Q: What does TASK on r²SCAN geometries give for crystalline InAlP₂ (P-4m2) with 6.8×10²⁰ cm⁻³ of Cd impurities at 6.25% In-site occupancy (ordered alloy, periodic dopants in charge state q = 0, undoped lattice parameters from r2SCAN, w/o SOC) (remark: the same calculation in HSE06 missed its lab check)?
A: The hole optical mass is 0.677 m₀ and the ωp (unscreened) is 1.18 eV.